Computed values

GGA-PBEsol gives CaZnAl in No. 12 a lowest ω_opt(Γ) (< 0 if imaginary) of 103.0 cm-1, an e-ph coupling constant of 0.374 and a 300 K electron mean free path of 7.734 nm.
GFN1-xTB (tight binding) predicts that ordered PbS0.2Se0.6Te0.2 in No. 107 (uniaxial strain ∥ [001]: -2.25%) has a lowest ω_opt(Γ) (< 0 if imaginary) of -84.93 cm-1.
HSE06 hybrid DFT predicts that ZrNi2Si2 in I4/mmm (-1.2% biaxial strain in the (001) plane) has a lowest ω_opt(Γ) (< 0 if imaginary) of 170.4 cm-1.
GGA-PBEsol predicts that L12 Fe3Pt (+3% (111) biaxial strain, out-of-plane dimension fixed) has a lowest ω_opt(Γ) (< 0 if imaginary) of 121.5 cm-1.